Calculated properties

- the reaction MoO2I* → MoOI* + O* on Mo(111): optB88-vdW//rev-vdW-DF2 (remark: the same calculation in rev-vdW-DF2 missed its lab check; a pose with a barely broken bond is lower) activation barrier from the adsorbed reactant 0.66 eV